{"compound": "Ge3MgRh4Sr2", "space_group": "P-4m2", "system": "neutral Ge vacancy (5-fold site), 30-atom cell", "method": "HSE", "density of states within about 0.4 eV of the Fermi level [states/eV per atom]": 0.318}
{"compound": "AuPd3Te8", "space_group": "C2/m", "system": "neutral Pd vacancy (site 2 of 2), 36-atom cell", "method": "WC", "density of states within about 0.4 eV of the Fermi level [states/eV per atom]": 0.515}
{"compound": "BPd6Y2", "space_group": "P4/mmm", "system": "neutral Pd vacancy (14-fold site), 36-atom cell", "method": "GGA-PBEsol", "density of states within about 0.4 eV of the Fermi level [states/eV per atom]": 0.278}
{"compound": "InSb3SeTe5", "space_group": "R3m", "system": "Ga-on-In substitution, 1 in 4", "method": "HSE06+D3(BJ)", "density of states within about 0.4 eV of the Fermi level [states/eV per atom]": 0.088}
{"compound": "Sc5Ag4Sn", "space_group": "P4/mmm", "method": "GGA-PBEsol", "density of states within about 0.4 eV of the Fermi level [states/eV per atom]": 0.988}
{"compound": "Cu4La3P4", "space_group": "Immm", "method": "r2SCAN+SOC", "density of states within about 0.4 eV of the Fermi level [states/eV per atom]": 0.367}
{"compound": "Hf5S3Se5Te2", "space_group": "P3m1", "system": "neutral Se-on-S antisite (site 3 of 3), 45-atom cell", "method": "HSE06+D3(BJ)", "density of states within about 0.4 eV of the Fermi level [states/eV per atom]": 0.145}
{"compound": "Nb2PtS8Sn", "space_group": "Pm", "method": "optB88-vdW", "density of states within about 0.4 eV of the Fermi level [states/eV per atom]": 0.342}
{"compound": "AgAl6Cu", "space_group": "Fm-3m", "system": "neutral interstitial O atom, 32-atom cell", "method": "r2SCAN+rVV10", "density of states within about 0.4 eV of the Fermi level [states/eV per atom]": 0.338}
{"compound": "Ti5TaAl6", "space_group": "Cmmm", "system": "Zr substituting for Ti (next to 8 Al, 1 Ta and 3 Ti), 1 in 15", "method": "DFT-LDA", "density of states within about 0.4 eV of the Fermi level [states/eV per atom]": 0.810}
{"compound": "Ta5TiW6", "space_group": "Immm", "method": "GGA-PBEsol", "density of states within about 0.4 eV of the Fermi level [states/eV per atom]": 0.873, "shear modulus (Hill average) [GPa]": 75.42, "Young's modulus (Hill average) [GPa]": 205.7, "Poisson's ratio (Hill average)": 0.363, "longitudinal speed of sound in a polycrystal [km/s]": 4.499, "transverse speed of sound in a polycrystal [km/s]": 2.083}
{"compound": "CoNi4Pt4", "space_group": "I4/mmm", "system": "Fe-on-Ni substitution, 1 in 12", "method": "HSE12", "remark": "doubtful: the cells may be in different spin or electronic states, so their differences needn't come from the stated change", "density of states within about 0.4 eV of the Fermi level [states/eV per atom]": 0.346, "spin polarisation near the Fermi level [%]": -19.86, "net spin moment of the cell [μB]": 25.75}
{"compound": "Mg4Pt2Y", "space_group": "P42/mnm", "system": "In-on-Mg substitution, 1 in 32", "method": "HISS", "density of states within about 0.4 eV of the Fermi level [states/eV per atom]": 0.399}
{"compound": "C2InMgZr4", "space_group": "P-6m2", "method": "r²SCAN", "density of states within about 0.4 eV of the Fermi level [states/eV per atom]": 0.511}
{"compound": "Ag6Pt7", "space_group": "R-3m", "system": "neutral Ag-on-Pt antisite defect (6-fold site), 52-atom cell", "method": "r2SCAN+SOC", "density of states within about 0.4 eV of the Fermi level [states/eV per atom]": 0.513}
{"compound": "As4CuGe3", "space_group": "Pmn21", "method": "HSE", "density of states within about 0.4 eV of the Fermi level [states/eV per atom]": 0.305}